DFT results

We ran r²SCAN on Ta2CSe(0001) (R-3m) and found that its γ_surf is 0.05 J m-2.